Task: estimate the rev-vdW-DF2 result for NHNH adsorbed on Mo(111).
Answer: zero-point energy change on adsorption 0.06 eV, net Bader charge on the adsorbate -0.85 e, work function change on adsorption (one adsorbate per 1.2 nm²) -0.30 eV and highest harmonic wavenumber of the adsorbate 3297 cm-1